DFT results

Q: What does r²SCAN give for a (101)-oriented CoPt surface [#141] (thickness t = 10.0 Å)?
A: The net magnetic moment μ is 1.24 μB/atom.

Task: estimate the WC result for Mg3HfTiMnN6 [#5].
Answer: net magnetic moment μ 0.25 μB/atom

Task: estimate the r²SCAN+rVV10 result for a (110)-oriented Fe2Ge surface [#139] (thickness t = 10.8 Å).
Answer: net magnetic moment μ 1.74 μB/atom

Q: What does GGA-PBEsol give for a (110)-oriented FeCo4Al3 surface [#123] (thickness t = 10.0 Å)?
A: The net magnetic moment μ is 0.59 μB/atom.

Task: estimate the r²SCAN result for a (001)-oriented NaReF6 surface [#225] (thickness t = 12.6 Å).
Answer: net magnetic moment μ 0.25 μB/atom

Task: estimate the r²SCAN result for PuSF [P4/nmm].
Answer: net magnetic moment μ 1.67 μB/atom

Task: estimate the GGA-PBEsol result for Ce2TeSeCl2 [#99].
Answer: net magnetic moment μ 0.32 μB/atom

Task: estimate the HISS result for CoPd2 [C2/m].
Answer: net magnetic moment μ 0.94 μB/atom